When Ga2STe2 (Imm2) is calculated with DFT-HSE06, the theoretical widest gap near the Fermi level is 2.353 eV and the theoretical gap between filled and empty levels is 2.353 eV.
We ran HSE06+D3 on a sheet of Pt3PdS8 (R-3m) (2 layers) and found that its theoretical smallest direct gap is 1.823 eV.